Relaxed structures from a DFT study of an O vacancy near the interface of Al2O3 on Al0.25Ga0.75N(0001)

They can include metastable forms and reference structures, such as a clean host or a free molecule. Learned potentials proposed many of the starting structures, and made any amorphous part.

A periodic cell (Al71Ga56H4N75O78, charge +1, net moment 1 μB), relaxed in r2SCAN:
284
Lattice="11.4785 0 0 -0.4415 11.47 0 -0.3357 -0.4538 23.5157" pbc="T T T"
N 3.49 0.891 0.017
N 5.576 3.18 0.03
N 2.53 4.003 0.131
N 10.95 4.8 0.12
N 7.843 5.495 0.07
N 0.803 10.097 0.065
N 0.352 1.688 0.194
N 8.722 2.399 0.151
N 4.711 6.288 0.22
N 6.92 8.592 0.197
N 6.533 0.164 0.316
N 1.733 7.085 0.282
N 10.042 7.851 0.33
N 3.948 9.326 0.267
N 9.114 10.927 0.33
Al 5.173 1.46 0.729
Ga 2.175 2.182 0.726
Ga 7.348 3.721 0.69
Ga 10.471 3.011 0.751
Ga 4.32 4.464 0.777
Ga 1.217 5.261 0.812
Ga 9.569 6.007 0.813
Ga 6.539 6.764 0.793
Ga 2.565 10.626 0.763
Ga 10.955 11.345 0.807
Al 8.278 0.721 0.881
Al 3.482 7.573 0.855
Ga 0.354 8.359 0.856
Ga 8.666 9.097 0.904
Al 5.664 9.838 0.868
N 5.156 1.402 2.67
N 2.135 2.176 2.699
N 10.497 2.978 2.701
N 7.38 3.733 2.685
N 4.3 4.496 2.732
N 6.507 6.805 2.742
N 3.382 7.566 2.739
N 2.538 10.677 2.721
N 10.933 11.38 2.748
N 8.223 0.69 2.758
N 1.222 5.314 2.762
N 9.594 6.023 2.764
N 0.378 8.316 2.794
N 8.709 9.098 2.819
N 5.647 9.901 2.752
Al 6.485 0.194 3.34
Al 3.427 0.941 3.331
Ga 0.344 1.706 3.347
Ga 8.716 2.483 3.348
Ga 5.622 3.201 3.321
Ga 2.529 3.984 3.339
Ga 3.853 9.373 3.345
Ga 10.929 4.754 3.376
Ga 7.815 5.509 3.358
Ga 4.736 6.292 3.354
Al 1.665 7.056 3.375
Ga 10.053 7.815 3.382
Ga 6.936 8.587 3.407
Ga 0.791 10.125 3.392
Ga 9.147 10.901 3.389
N 6.494 0.195 5.242
N 3.381 0.91 5.247
N 0.279 1.733 5.305
N 8.754 2.489 5.306
N 5.618 3.23 5.279
N 2.514 3.991 5.292
N 10.894 4.717 5.335
N 7.783 5.555 5.311
N 4.77 6.331 5.312
N 1.639 7.055 5.272
N 10.01 7.849 5.334
N 3.815 9.402 5.296
N 0.8 10.14 5.338
N 9.145 10.851 5.343
N 6.962 8.572 5.359
Ga 8.26 0.696 5.917
Ga 5.147 1.449 5.897
Ga 2.065 2.2 5.919
Al 10.47 2.969 5.939
Ga 7.39 3.745 5.911
Ga 4.291 4.524 5.877
Ga 1.187 5.274 5.926
Ga 9.573 6.037 5.916
Al 6.505 6.815 5.91
Ga 3.404 7.599 5.908
Ga 0.32 8.344 5.932
Al 8.708 9.098 5.921
Ga 5.606 9.882 5.906
Al 2.524 10.646 5.912
Ga 11.362 -0.072 5.951
N 4.226 4.526 7.822
N 6.503 6.816 7.806
N 8.719 9.111 7.816
N 2.532 10.627 7.813
N -0.091 -0.042 7.914
N 8.255 0.725 7.878
N 5.122 1.479 7.856
N 2.008 2.238 7.893
N 10.452 2.917 7.854
N 7.406 3.713 7.866
N 1.201 5.256 7.897
N 9.572 6.026 7.862
N 3.401 7.654 7.866
N 0.313 8.341 7.888
N 5.552 9.896 7.859
Ga 5.595 3.281 8.425
Al 2.51 3.987 8.414
Ga 4.719 6.329 8.401
Ga 6.931 8.634 8.421
Ga 6.472 0.218 8.476
Ga 3.348 0.943 8.479
Al 0.283 1.702 8.517
Al 8.704 2.465 8.474
Ga 10.865 4.734 8.482
Ga 7.803 5.521 8.483
Ga 1.647 7.074 8.483
Ga 10.02 7.807 8.489
Al 3.821 9.412 8.463
Ga 0.783 10.119 8.533
Ga 9.157 10.896 8.481
N 2.551 3.994 10.299
N 4.715 6.329 10.338
N 6.415 0.248 10.438
N 8.715 2.481 10.369
N 5.54 3.358 10.37
N 7.763 5.521 10.449
N 10.019 7.769 10.44
N 6.9 8.715 10.36
N 3.816 9.474 10.368
N 9.171 10.886 10.426
N 3.306 0.925 10.457
N 0.237 1.688 10.477
N 10.826 4.706 10.452
N 1.663 7.061 10.461
N 0.834 10.079 10.527
Ga 5.071 1.571 10.921
Al 4.235 4.621 10.894
Ga 1.178 5.234 10.851
Ga 6.467 6.884 10.924
Ga 2.003 2.256 11.002
Al 10.405 2.949 11.037
Ga 7.334 3.7 11.007
Ga 3.451 7.661 10.961
Ga 8.707 9.116 10.983
Al 5.571 9.945 10.953
Ga -0.118 -0.17 11.145
Ga 8.237 0.689 11.072
Ga 0.299 8.276 11.101
Al 2.536 10.66 11.137
Ga 9.507 6.01 11.152
H 8.284 0.568 12.596
O 4.641 2.163 12.683
O 3.932 4.821 12.673
O 1.041 5.096 12.677
O 6.538 7.315 12.707
O 5.366 9.942 12.697
O 7.309 3.132 12.837
O 3.828 7.673 12.782
O 9.006 8.934 12.813
O 1.866 2.653 12.919
O 10.393 2.997 12.863
O 8.984 6.086 13.005
O 0.183 7.915 13.006
O -0.331 10.717 12.98
O 2.624 10.92 13.025
Al 3.446 3.25 13.396
Al 8.105 7.598 13.513
Al 0.442 3.67 13.651
Al 5.351 8.369 13.685
Al 8.813 2.801 13.827
Al 3.87 6.231 13.765
Al 0.78 6.442 13.77
Al 4.322 10.874 13.824
Al 5.906 2.539 13.903
Al 10.501 9.105 13.926
Al 1.083 10.978 14.063
O 5.913 0.706 14.327
O 8.899 1.182 14.595
O -0.36 5.394 14.613
O 2.337 6.234 14.651
O 7.005 8.527 14.738
O 4.465 3.475 14.837
Al 9.335 5.713 14.795
O 5.059 6.847 14.882
O 4.426 9.488 14.924
O 9.609 7.607 14.983
O 0.723 0.741 15.08
O 9.127 3.96 15.076
O 0.782 9.547 15.081
O 9.569 10.164 15.133
Al 10.389 0.399 15.209
O 7.01 2.738 15.28
O 0.853 3.383 15.367
Al 7.278 0.929 15.474
O 7.522 5.819 15.508
Al 8.108 9.454 15.819
Al 6.513 7.209 15.996
Al 7.605 4.128 16.237
Al -0.112 4.751 16.339
Al 2.358 6.36 16.43
O 7.329 10.899 16.402
Al 0.685 1.959 16.547
Al 4.504 0.736 16.603
Al 4.436 3.876 16.582
Al 4.083 9.037 16.568
O 10.467 1.28 16.714
O 2.567 8.11 16.7
O 9.75 5.68 16.831
Al 1.018 9.089 16.765
O 0.745 6.156 16.905
O 6.175 1.142 16.991
Al 9.681 7.449 16.953
O 8.011 8.117 16.983
O 3.851 2.3 17.177
O 3.309 5.111 17.226
O 5.338 7.925 17.225
O 6.006 4.386 17.259
O 10.83 8.774 17.298
O 3.989 10.605 17.418
O -0.128 3.412 17.555
O 8.576 3.678 17.707
Al 7.231 0.176 17.948
Al 9.714 2.356 17.902
O 1.597 1.32 18.001
O 1.588 9.785 18.356
O 8.568 1.064 18.545
Al 9.111 5.227 18.594
Al 3.301 2.251 18.884
O 9.755 7.11 18.875
Al 5.088 7.56 18.95
Al 10.316 9.211 18.977
Al 1.562 -0.099 19.099
Al 5.922 4.535 19.085
O 5.958 10.663 19.138
O 2.129 3.609 19.213
O 8.708 10.002 19.19
O -0.601 10.924 19.168
Al 2.945 5.225 19.262
O 4.662 5.895 19.283
O 3.769 8.702 19.309
Al 4.139 10.536 19.308
Al 0.305 3.37 19.352
O 1.715 6.564 19.359
O 3.455 0.514 19.487
O 10.601 2.047 19.463
O 4.82 3.178 19.548
O 10.678 4.841 19.506
Al 1.968 8.364 19.544
Al 9.879 0.387 19.559
O 7.558 5.114 19.589
Al -0.154 6.573 19.707
Al 7.161 9.537 19.738
O 6.519 7.962 19.816
O 0.143 8.426 19.959
O 1.607 -0.355 21.011
O 6.723 1.986 21.212
O 0.557 3.521 21.227
O 3.056 5.037 21.183
O 4.005 10.517 21.226
O 9.29 0.521 21.27
O 3.397 2.204 21.411
Al 5.239 2.846 21.439
O 5.804 4.678 21.417
O 2.058 8.581 21.363
O 8.947 3.759 21.475
Al 7.604 5.041 21.53
O 10.834 6.288 21.466
O 7.264 9.641 21.501
Al 3.191 0.373 21.566
O 8.036 6.832 21.616
O 4.834 7.541 21.61
O 10.035 9.2 21.615
Al 0.485 9.515 21.638
Al 10.603 4.464 21.725
Al 8.338 2.034 21.774
Al 2.244 3.559 21.773
Al 6.634 7.97 21.778
Al 4.476 5.802 21.877
Al 3.679 8.9 21.925
Al 9.641 7.461 22.02
Al 8.757 10.394 22.031
H 0.012 1.215 22.688
H 6.222 -0.309 22.806
H 1.362 6.653 22.777

A periodic cell (Al71Ga56H4N75O78, charge +2), relaxed in r2SCAN:
284
Lattice="11.4785 0 0 -0.4415 11.47 0 -0.3357 -0.4538 23.5157" pbc="T T T"
N 3.508 0.885 0.017
N 5.592 3.175 0.02
N 8.738 2.388 0.138
N 2.541 3.998 0.12
N 10.971 4.787 0.114
N 7.862 5.486 0.058
N 0.819 10.091 0.062
N 0.368 1.682 0.196
N 4.729 6.285 0.21
N 6.935 8.586 0.192
N 6.546 0.159 0.319
N 1.747 7.082 0.282
N 10.06 7.841 0.306
N 3.962 9.322 0.273
N 9.132 10.927 0.303
Al 5.186 1.457 0.731
Ga 2.19 2.179 0.724
Ga 7.364 3.715 0.682
Ga 10.485 3.004 0.75
Ga 4.331 4.462 0.766
Ga 1.234 5.258 0.81
Ga 9.588 6.002 0.801
Ga 6.556 6.759 0.787
Ga 2.577 10.624 0.767
Ga 10.968 11.341 0.802
Al 8.293 0.713 0.873
Al 3.496 7.57 0.856
Ga 0.364 8.356 0.854
Ga 8.686 9.094 0.886
Al 5.678 9.834 0.872
N 5.162 1.409 2.675
N 2.142 2.184 2.704
N 10.502 2.985 2.705
N 7.387 3.741 2.682
N 4.305 4.506 2.727
N 6.514 6.815 2.742
N 3.387 7.577 2.744
N 2.542 10.685 2.729
N 10.938 11.387 2.748
N 8.231 0.695 2.756
N 1.229 5.325 2.764
N 9.601 6.036 2.759
N 0.382 8.328 2.796
N 8.718 9.109 2.809
N 5.652 9.908 2.759
Al 6.492 0.202 3.343
Al 3.432 0.949 3.337
Ga 0.349 1.714 3.348
Ga 8.72 2.489 3.346
Ga 5.626 3.211 3.316
Ga 2.535 3.994 3.337
Ga 10.934 4.767 3.369
Ga 7.822 5.52 3.352
Ga 4.741 6.303 3.351
Al 1.668 7.071 3.377
Ga 10.059 7.829 3.383
Ga 6.946 8.599 3.406
Ga 3.857 9.384 3.354
Ga 0.796 10.136 3.399
Ga 9.153 10.909 3.391
N 6.493 0.215 5.253
N 3.379 0.925 5.263
N 0.276 1.751 5.315
N 8.748 2.507 5.313
N 5.613 3.249 5.279
N 2.51 4.013 5.298
N 10.89 4.743 5.333
N 7.78 5.582 5.312
N 4.766 6.356 5.316
N 1.632 7.086 5.282
N 10.008 7.881 5.345
N 3.808 9.429 5.316
N 6.964 8.602 5.368
N 0.795 10.166 5.356
N 9.143 10.875 5.354
Ga 8.256 0.715 5.927
Ga 5.145 1.469 5.9
Ga 2.064 2.221 5.92
Al 10.466 2.996 5.929
Ga 7.382 3.771 5.902
Ga 4.29 4.548 5.871
Ga 1.182 5.303 5.921
Ga 9.573 6.067 5.908
Al 6.501 6.847 5.907
Ga 3.398 7.625 5.915
Al 8.705 9.128 5.938
Ga 5.601 9.905 5.918
Al 2.514 10.668 5.939
Ga 11.355 -0.05 5.964
Ga 0.315 8.376 5.951
N 10.44 2.96 7.847
N 4.219 4.557 7.821
N 6.491 6.865 7.807
N 8.712 9.159 7.849
N -0.114 -0.005 7.948
N 8.242 0.755 7.906
N 5.111 1.505 7.867
N 2.004 2.267 7.903
N 7.386 3.754 7.863
N 1.188 5.301 7.898
N 9.568 6.074 7.859
N 3.385 7.69 7.883
N 0.3 8.395 7.928
N 5.534 9.931 7.883
N 2.503 10.658 7.867
Ga 5.578 3.306 8.423
Al 2.497 4.027 8.395
Ga 4.707 6.362 8.391
Ga 6.922 8.68 8.439
Ga 6.452 0.25 8.496
Ga 3.345 0.978 8.505
Al 0.269 1.75 8.502
Al 8.691 2.512 8.451
Ga 10.854 4.777 8.47
Ga 7.796 5.571 8.451
Ga 1.631 7.117 8.497
Ga 10.008 7.847 8.511
Al 3.805 9.442 8.494
Ga 9.143 10.939 8.528
Ga 0.745 10.169 8.592
N 8.694 2.553 10.344
N 2.529 4.042 10.276
N 4.7 6.358 10.329
N 5.52 3.382 10.383
N 10.809 4.76 10.449
N 7.758 5.591 10.412
N 6.899 8.773 10.389
N 3.791 9.508 10.415
N 6.392 0.284 10.477
N 3.305 0.962 10.507
N 0.216 1.767 10.454
N 1.634 7.117 10.489
N 10.003 7.815 10.472
N 9.15 10.957 10.525
N 0.749 10.163 10.696
Ga 1.161 5.277 10.839
Ga 7.324 3.792 10.937
Al 4.209 4.648 10.868
Ga 6.451 6.928 10.892
Ga 8.199 0.78 11.046
Ga 5.065 1.613 10.998
Ga 1.991 2.307 10.964
Al 10.382 3.012 11.013
Ga 3.436 7.677 10.977
Ga 8.708 9.159 11.046
Al 5.556 9.979 10.995
Ga -0.158 0.006 11.233
Ga 9.49 6.046 11.152
Ga 0.265 8.307 11.171
Al 2.507 10.695 11.183
H 8.211 0.888 12.581
O 3.936 4.759 12.65
O 1.049 5.084 12.664
O 6.553 7.311 12.68
O 4.733 2.199 12.828
O 10.36 2.966 12.844
O 7.31 3.413 12.813
O 3.844 7.609 12.785
O 5.389 9.955 12.762
O 1.839 2.615 12.863
O 9.08 8.925 12.885
O 8.996 6.078 13.021
O 0.175 7.913 13.096
O 2.578 10.857 13.054
O -0.014 0.018 13.426
Al 3.368 3.205 13.453
Al 8.104 7.574 13.502
Al 0.427 3.653 13.624
Al 8.753 2.756 13.747
Al 5.346 8.278 13.705
Al 5.864 3.155 13.827
Al 3.848 6.156 13.777
Al 0.759 6.39 13.794
Al 4.21 10.699 13.854
Al 10.474 8.906 14.196
Al 1.172 11.131 14.229
O 8.648 1.139 14.602
O -0.38 5.258 14.582
O 2.317 6.226 14.66
O 6.991 8.434 14.742
Al 10.213 0.298 14.835
O 4.39 3.74 14.84
Al 9.309 5.614 14.82
O 5.264 0.527 14.887
O 5.086 6.73 14.852
O 4.315 9.308 14.908
O 9.061 3.846 15.049
O 9.666 7.489 15.053
O 0.601 9.638 15.086
O 6.81 2.735 15.207
O 9.428 10.089 15.169
O 1.033 3.345 15.276
O 2.17 0.734 15.491
Al 6.991 0.932 15.476
O 7.514 5.721 15.502
Al 7.967 9.423 15.88
Al 6.497 7.107 16.002
O 10.846 1.205 16.218
Al 7.595 4.024 16.26
Al -0.053 4.675 16.306
O 7.033 10.816 16.302
Al 2.331 6.385 16.442
Al 1.077 1.878 16.45
Al 4.526 0.79 16.551
Al 4.419 3.937 16.624
Al 4.052 9.022 16.604
O 2.493 8.143 16.676
O 9.741 5.574 16.819
Al 0.975 9.154 16.779
O 0.713 6.123 16.858
Al 9.674 7.363 17.008
O 7.987 8.038 16.982
O 6.181 1.264 17.125
O 3.811 2.333 17.129
O 5.308 7.871 17.197
O 6.022 4.373 17.28
O 3.307 5.171 17.257
O 10.817 8.733 17.296
O 3.984 10.649 17.343
O -0.035 3.301 17.436
Al 9.916 2.191 17.602
O 8.653 3.481 17.632
Al 7.24 0.159 17.892
O 8.797 0.838 18.153
O 1.612 1.393 18.176
O 1.595 9.807 18.355
Al 9.161 5.03 18.556
Al 3.304 2.24 18.887
O 9.787 7.053 18.86
Al 5.097 7.543 18.939
Al 10.33 9.164 18.988
Al 5.94 4.511 19.12
O 5.991 10.666 19.114
Al 1.576 -0.104 19.151
O 2.159 3.634 19.203
O 3.782 8.715 19.229
O 8.724 9.941 19.19
O -0.578 10.879 19.16
O 10.593 1.985 19.303
Al 0.351 3.264 19.276
Al 2.961 5.235 19.266
O 4.687 5.883 19.3
O 1.737 6.567 19.318
Al 4.167 10.547 19.28
O 10.756 4.766 19.422
Al 9.896 0.345 19.48
O 3.509 0.503 19.494
O 4.826 3.158 19.539
Al 1.98 8.363 19.527
O 7.616 5.018 19.552
Al -0.132 6.517 19.669
Al 7.168 9.521 19.734
O 6.526 7.947 19.799
O 0.165 8.39 19.955
O 1.632 -0.366 21.021
O 9.272 0.508 21.185
O 6.743 1.98 21.183
O 0.562 3.422 21.195
O 3.059 5.034 21.187
O 4.038 10.495 21.217
O 2.087 8.575 21.344
O 3.414 2.192 21.406
Al 5.251 2.829 21.428
O 5.83 4.67 21.381
O 10.836 6.226 21.423
O 8.982 3.73 21.459
Al 7.639 5.018 21.514
O 7.274 9.627 21.493
Al 3.227 0.359 21.563
O 8.047 6.812 21.591
O 4.844 7.537 21.595
O 10.054 9.179 21.599
Al 0.505 9.496 21.637
Al 10.64 4.407 21.716
Al 8.353 2.018 21.761
Al 2.248 3.539 21.754
Al 6.648 7.956 21.773
Al 4.492 5.794 21.864
Al 3.699 8.895 21.935
Al 9.664 7.428 21.99
Al 8.776 10.386 21.997
H 0.036 1.217 22.689
H 6.231 -0.32 22.808
H 1.381 6.648 22.777

A periodic cell (Al71Ga56H4N75O78), relaxed in r2SCAN:
284
Lattice="11.4785 0 0 -0.4415 11.47 0 -0.3357 -0.4538 23.5157" pbc="T T T"
N 3.492 0.892 0.015
N 5.579 3.183 0.038
N 2.53 4.005 0.122
N 10.95 4.801 0.112
N 7.845 5.5 0.067
N 0.802 10.097 0.06
N 0.356 1.687 0.196
N 8.724 2.403 0.151
N 4.712 6.296 0.203
N 6.92 8.598 0.186
N 6.536 0.168 0.315
N 1.735 7.086 0.275
N 10.041 7.849 0.325
N 3.947 9.334 0.254
N 9.114 10.926 0.33
Al 5.175 1.463 0.727
Ga 2.181 2.184 0.722
Ga 10.476 3.012 0.748
Ga 7.35 3.724 0.687
Ga 4.322 4.469 0.766
Ga 1.22 5.259 0.804
Ga 9.572 6.005 0.809
Ga 6.54 6.767 0.78
Al 3.486 7.578 0.844
Ga 0.355 8.358 0.85
Ga 2.565 10.629 0.759
Ga 10.957 11.344 0.806
Al 8.283 0.724 0.881
Ga 8.666 9.096 0.9
Al 5.665 9.841 0.86
N 5.168 1.395 2.671
N 2.15 2.171 2.698
N 10.512 2.972 2.703
N 7.394 3.728 2.686
N 4.312 4.492 2.726
N 6.519 6.801 2.736
N 3.394 7.562 2.732
N 5.657 9.895 2.746
N 2.548 10.671 2.72
N 10.946 11.374 2.749
N 8.236 0.685 2.759
N 1.236 5.306 2.756
N 9.609 6.016 2.763
N 0.391 8.309 2.791
N 8.721 9.093 2.816
Al 6.498 0.186 3.34
Al 3.44 0.934 3.336
Ga 5.635 3.195 3.319
Ga 2.544 3.977 3.341
Ga 3.865 9.367 3.347
Ga 0.362 1.7 3.353
Ga 8.732 2.477 3.352
Ga 10.947 4.748 3.378
Ga 7.829 5.504 3.356
Ga 4.748 6.285 3.351
Al 1.679 7.047 3.374
Ga 10.066 7.809 3.381
Ga 6.947 8.582 3.405
Ga 0.805 10.117 3.396
Ga 9.16 10.894 3.392
N 6.517 0.177 5.241
N 3.402 0.895 5.253
N 0.31 1.721 5.312
N 8.781 2.475 5.312
N 5.642 3.212 5.278
N 2.54 3.975 5.294
N 10.925 4.704 5.339
N 7.808 5.543 5.31
N 4.792 6.314 5.308
N 1.661 7.035 5.272
N 10.032 7.838 5.332
N 3.836 9.387 5.299
N 0.824 10.127 5.343
N 9.169 10.838 5.345
N 6.985 8.561 5.356
Ga 8.28 0.68 5.924
Ga 5.172 1.428 5.903
Ga 2.096 2.19 5.944
Al 10.502 2.957 5.946
Ga 7.413 3.732 5.915
Ga 4.317 4.505 5.887
Ga 1.22 5.254 5.947
Ga 9.603 6.024 5.918
Al 6.527 6.804 5.906
Ga 3.425 7.581 5.913
Ga 0.344 8.326 5.936
Al 8.731 9.084 5.928
Ga 5.629 9.867 5.917
Al 2.549 10.632 5.927
Ga 11.386 -0.083 5.96
N 4.269 4.492 7.827
N 6.532 6.803 7.794
N 8.75 9.094 7.823
N 2.567 10.605 7.829
N -0.06 -0.054 7.92
N 8.281 0.703 7.884
N 5.157 1.441 7.854
N 2.058 2.224 7.923
N 10.497 2.901 7.858
N 7.439 3.695 7.868
N 1.25 5.223 7.923
N 9.616 6.009 7.86
N 3.429 7.623 7.865
N 0.346 8.314 7.886
N 5.581 9.872 7.867
Ga 5.628 3.231 8.437
Ga 4.755 6.297 8.407
Ga 6.959 8.612 8.438
Ga 6.498 0.19 8.507
Ga 3.395 0.92 8.52
Al 0.331 1.687 8.541
Al 8.748 2.445 8.463
Al 2.572 3.967 8.475
Ga 10.906 4.717 8.503
Ga 7.839 5.519 8.465
Ga 1.678 7.05 8.504
Ga 10.055 7.79 8.503
Al 3.852 9.374 8.477
Ga 0.808 10.093 8.536
Ga 9.189 10.88 8.493
N 8.777 2.46 10.349
N 4.762 6.277 10.322
N 5.605 3.263 10.371
N 2.652 3.979 10.382
N 7.812 5.529 10.414
N 6.933 8.686 10.373
N 3.849 9.407 10.38
N 9.204 10.874 10.439
N 6.455 0.198 10.472
N 3.367 0.886 10.495
N 0.304 1.679 10.491
N 10.875 4.693 10.476
N 1.69 7.028 10.477
N 10.058 7.755 10.45
N 0.851 10.045 10.506
Ga 7.404 3.709 10.92
Ga 1.235 5.198 10.886
Al 10.459 2.926 11.043
Al 4.384 4.558 10.973
Ga 6.496 6.851 10.951
Ga 3.491 7.583 10.987
Ga 8.739 9.098 10.996
Al 5.595 9.895 10.988
Ga 8.276 0.678 11.064
Ga 5.122 1.515 11.052
Ga 2.088 2.233 11.079
Ga 0.335 8.253 11.139
Al 2.552 10.599 11.122
Ga -0.073 -0.186 11.16
Ga 9.539 6.004 11.171
H 8.316 0.676 12.598
O 4.765 4.765 12.716
O 1.164 5.005 12.717
O 6.582 7.31 12.721
O 5.338 9.868 12.731
O 7.343 3.363 12.754
O 3.856 7.43 12.793
O 9.038 8.939 12.82
O 4.739 2.025 12.868
O 10.414 2.975 12.869
O 1.882 2.454 12.98
O 9.002 6.096 13.007
O 0.219 7.871 13.037
O -0.29 10.703 12.966
O 2.589 10.787 12.955
Al 8.133 7.619 13.55
Al 5.682 3.398 13.62
Al 8.771 2.85 13.742
Al 0.531 3.564 13.656
Al 5.303 8.235 13.699
Al 3.978 5.962 13.825
Al 0.836 6.38 13.783
Al 4.196 10.69 13.833
Al 10.534 9.148 13.948
Al 3.305 2.115 14.063
Al 1.073 11.108 14.119
O 8.692 1.278 14.62
O -0.363 5.364 14.603
O 2.391 6.171 14.67
O 5.514 0.384 14.839
O 4.14 3.648 14.825
Al 9.336 5.698 14.796
O 6.956 8.535 14.752
O 5.097 6.738 14.925
O 4.25 9.274 14.874
O 9.604 7.605 14.983
O 0.466 0.779 15.056
O 6.67 2.905 15.088
O 9.028 3.944 15.055
O 0.728 9.625 15.1
O 9.465 10.189 15.11
Al 10.173 0.439 15.252
Al 7.048 1.085 15.427
O 0.848 3.354 15.395
O 7.529 5.845 15.512
Al 7.994 9.529 15.834
Al 6.503 7.215 16.014
Al 7.5 4.132 16.179
Al -0.114 4.744 16.33
Al 4.558 0.803 16.397
Al 2.344 6.368 16.433
O 7.258 11 16.398
Al 0.574 1.931 16.545
Al 4.354 3.914 16.574
Al 4.03 9.041 16.57
O 2.509 8.118 16.738
O 10.329 1.287 16.765
O 9.743 5.693 16.815
Al 0.986 9.132 16.765
O 0.732 6.145 16.901
Al 9.651 7.476 16.911
O 6.186 1.355 17.047
O 7.986 8.162 16.979
O 3.842 2.312 17.145
O 5.939 4.447 17.232
O 5.309 7.946 17.224
O 3.269 5.145 17.305
O 10.806 8.791 17.295
O 3.969 10.683 17.303
O -0.198 3.414 17.55
O 8.492 3.7 17.666
Al 7.185 0.282 17.931
Al 9.626 2.388 17.942
O 1.527 1.333 17.985
O 1.571 9.823 18.355
O 8.506 1.106 18.641
Al 9.081 5.249 18.555
Al 3.284 2.257 18.827
O 9.729 7.124 18.859
Al 5.069 7.588 18.947
Al 10.28 9.218 18.971
Al 1.528 -0.07 19.096
Al 5.896 4.555 19.055
O 5.911 10.714 19.093
O 2.11 3.604 19.213
Al 2.925 5.237 19.247
O 8.684 10.025 19.205
Al 4.094 10.584 19.226
O -0.627 10.932 19.177
Al 0.282 3.373 19.335
O 4.652 5.926 19.317
O 3.746 8.744 19.257
O 1.691 6.577 19.363
O 3.409 0.541 19.47
O 10.566 2.067 19.48
O 4.801 3.198 19.539
O 10.645 4.849 19.495
Al 1.946 8.381 19.52
Al 9.855 0.4 19.568
O 7.533 5.129 19.576
Al -0.178 6.582 19.687
Al 7.113 9.605 19.725
O 6.498 8.014 19.806
O 0.121 8.44 19.947
O 1.585 -0.334 21.016
O 6.712 1.992 21.22
O 0.545 3.531 21.218
O 3.039 5.048 21.177
O 3.987 10.538 21.193
O 9.294 0.531 21.291
O 2.049 8.6 21.342
O 3.402 2.212 21.426
Al 5.228 2.857 21.422
O 5.794 4.683 21.426
O 8.932 3.769 21.471
Al 7.59 5.051 21.514
O 10.819 6.295 21.455
O 7.233 9.68 21.496
Al 3.182 0.385 21.551
O 8.018 6.847 21.605
O 4.82 7.565 21.596
O 10.02 9.203 21.618
Al 0.473 9.526 21.625
Al 10.59 4.471 21.709
Al 8.331 2.041 21.77
Al 2.236 3.563 21.755
Al 4.467 5.818 21.849
Al 6.622 7.995 21.756
Al 3.669 8.929 21.906
Al 9.629 7.464 22.014
Al 8.745 10.399 22.028
H 0.015 1.211 22.69
H 6.229 -0.303 22.805
H 1.363 6.653 22.77
